mBEEF predicts that Ti₂HfVN₄ (R3m) ((0001) biaxial strain, ε = +3%) has a mean density of states in a window of roughly ±0.2 eV centred on E_F of 0.510 states/eV per atom, a ΔE vs. the undeformed cell of 26.37 meV atom⁻¹ and a mean in-plane stress σ_∥ (positive = tensile) of 14.87 GPa.

PBE0-1/3 predicts that Ag₂MnTeO₆ (R3) has a magnetic moment per atom of 0.30 Bohr magnetons per atom.

EAM (force field) predicts that Zr4Cu3 (I4/mmm) (remark: without LO-TO splitting) has a highest phonon wavenumber at q = 0 (without LO–TO splitting) of 235 1/cm.

HSE06 gives TiMo₅Al₂ (P4̄m2) a heat of formation of -0.27 eV/atom.

PBEsol predicts that K₂GeI₆ (I4/m) has a lowest q = 0 optical phonon frequency ν_opt (minus sign if imaginary) of 26.50 1/cm.

MS0 predicts that Co₅Ga₃ (Cmmm) has a mean density of states in a window of roughly ±0.2 eV centred on E_F of 0.411 states/eV per atom, a spin polarisation in the vicinity of the Fermi level of -6.43 % and a maximum local spin moment of 2.060 Bohr magnetons.

BLYP gives Pt3Ni3Ge4 (Cm) (remark: doubtful: it includes the strain energy of another functional's geometry) a heat of formation of -0.15 eV/atom.

vdW-DF3-opt2 gives Mo₂Co₃Al (Cmmm) a mean density of states in a window of roughly ±0.2 eV centred on E_F of 0.783 states/eV per atom.

HSE06 predicts that CrPd₅Te (P4/mmm) (pressure: 16 GPa) has a calculated band gap E_g of 0.00 eV.

HLE16 predicts that CuGeF₄ (C2/c) has a magnetic moment per atom of 0.17 Bohr magnetons per atom.

HSE06 gives C₃H₆CrN₂O₆ (P2₁/m) (pressure: 2 GPa) a calculated band gap E_g of 2.76 eV.

TASK predicts that NiZrGeAs (P4/nmm) has a calculated band gap E_g of 0.00 eV.

BEEF-vdW predicts that ZrTa₂Ti₃Sn₃ (Amm2) has an atomic volume of 19.8 Å^3/atom.

evGW0@r²SCAN gives Hg₂Be₃Se₃Te₂ (Cm) a calculated band gap E_g of 1.51 eV.

GLLB-SC gives C₂H₈IN (C2/m) an effective mass of electrons of 0.83 m0.

Stillinger-Weber (force field) predicts that Hg₅STe₄ (Imm2) has a Hill shear modulus of 14.95 GPa, a Young's modulus (Voigt–Reuss–Hill average) of 40.50 GPa, a Hill-averaged Poisson ratio of 0.355, a longitudinal wave velocity of the polycrystalline aggregate of 2.866 km s⁻¹, a transverse acoustic velocity v_T in polycrystalline form of 1.359 km s⁻¹ and a Debye temperature derived from elastic moduli of 143.8 K.

HSEsol gives InSbSe2 (R3m) a calculated lowest direct bandgap of 0.514 eV.

PBEsol+DMFT gives Hf2CoIr2NiAl2 (P-4m2) a calculated band gap E_g of 0.00 eV.

LDA gives PbZn3S2Se2 (Pmm2) a heat of formation of -0.61 eV/atom.

r²SCAN0 predicts that CsO₂Cl (Cmcm) ((100) biaxial strain, ε = +3%) has a calculated band gap E_g of 5.34 eV.

PET-OMat-S (machine-learned potential) predicts that Mg4Sb2N (I4/mmm) (remark: without LO-TO splitting) has a highest phonon wavenumber at q = 0 (without LO–TO splitting) of 458 1/cm.

PBEsol predicts that HgSnBi2 (Fm-3m) (at 3 GPa) has an atomic volume of 26.4 Å^3/atom.

PBEsol gives Hf₃TiO₈ (R3̄m) (pressure: 4 GPa) an atomic volume of 10.1 Å^3/atom.

r2SCAN gives Pd₂Au₃In₂ (C2/m) a Debye temperature derived from elastic moduli of 185.9 K.